First-principles data

CaCd7O8 [P3m1] by r²SCAN (remark: doubtful) => static dielectric constant 10.3
AlGa2LaO6 [R-3, no. 148] by r2SCAN+D3(BJ)-ATM => static dielectric constant 14.7
Cs2O2S2W [C2/c, no. 15], (001) biaxial strain, ε = -1.5% by r²SCAN => static dielectric constant 5.8
beta-aluminum titanate, [010] axis strained uniaxially by +2.4% by r²SCAN => static dielectric constant 15.5
AlCa2In3O8 [Pm, no. 6] by GGA-PBEsol => static dielectric constant 17.4
Mg2GeSiP4 [I-4] by r2SCAN+D3(BJ)-ATM => static dielectric constant 10.3
CsK2Rb2F5 [C2/m], -1% uniaxial strain along [001] by GGA-PBEsol => static dielectric constant 7.7
wurtzite silicon carbide, shear strain of +6.75% between the [11-20] and [1-100] directions by r²SCAN => static dielectric constant 10.1 [measured: unstrained SiC (6H, P63mc): static permittivity = 9.66]
K2NiF4-type dicalcium silicate [I4/mmm, no. 139] by r2SCAN+D3(BJ) => static dielectric constant 14.2
Lu2O2Te [P-3m1, no. 164] by r²SCAN (remark: doubtful) => static dielectric constant 14.7
MgLu2GeO6 [R3], +2.4% biaxial strain in the (0001) plane, other dimensions held by GGA-PBEsol => static dielectric constant 15.7
Cd3PbS2Se2 [C2, no. 5], shear strain of +1.5% between the [001] and [010] directions by GGA-PBEsol => static dielectric constant 11.7
CdNa2S2Se2Sn [C2, no. 5] by GGA-PBEsol => static dielectric constant 8.5
BeS3TeZn3 [R3m, no. 160] by GGA-PBEsol => static dielectric constant 9.6
barium hexafluoronickelate(IV) (BaNiF6) [R-3m, no. 166], +2% axial strain along [1-100] at fixed cross-section by r²SCAN => static dielectric constant 8.4
BiCuO8W2 [P1, no. 1], (001) biaxial strain, ε = +1% by r²SCAN => static dielectric constant 45.5
SrLaPTe [R3m] by GGA-PBEsol (remark: doubtful) => static dielectric constant 19.2
Cu3K2P2Rb [R-3m, no. 166] by r2SCAN+D4 => static dielectric constant 10.2
copper(I) tetracyanoborate (CuBC4N4) [P-43m, no. 215], (111) biaxial strain, ε = -2.4% by GGA-PBEsol => static dielectric constant 3.5
MgHgZn2Te4 [P-4m2] by GGA-PBEsol (remark: doubtful) => static dielectric constant 12.9
Ga2InP3 [Cmc21, no. 36], (100) biaxial strain, ε = +2.4% by GGA-PBEsol (remark: doubtful) => static dielectric constant 13.6
AgAuO4Sr2 [C2/m, no. 12] by r2SCAN+D4 (remark: doubtful) => static dielectric constant 16.1
Bi2O6SrZr [R3, no. 146], at 4 GPa by GGA-PBEsol => static dielectric constant 31.9
BiF6Fr [R-3, no. 148] by GGA-PBEsol => static dielectric constant 6.0
KSTl [P3m1, no. 156] by GGA-PBEsol => static dielectric constant 9.9
Au2Br3IRb6 [C2, no. 5], same cell size and shape as Cs6Au2IBr3 by r²SCAN => static dielectric constant 7.8
Zn3PBrI2 [Pm] by GGA-PBEsol => static dielectric constant 9.3
MgLa2SnO6 [R-3] by GGA-PBEsol => static dielectric constant 78.1 [measured: La(Mg0.5Sn0.5)O3 (alloy, P21/c): static permittivity = 20.1 (ceramic, microwave frequency)]
double perovskite GeLa2MgO6 by r²SCAN => static dielectric constant 25.7
strontium orthogermanate (Sr2GeO4) [Ama2, no. 40], (010) biaxial strain, ε = -1% by r²SCAN => static dielectric constant 12.0
Br3CdCl3RbSb [P1, no. 1], [100] axis strained uniaxially by -0.8% by r²SCAN => static dielectric constant 12.0
AgC2KN2 [C2/m, no. 12] by r²SCAN => static dielectric constant 3.5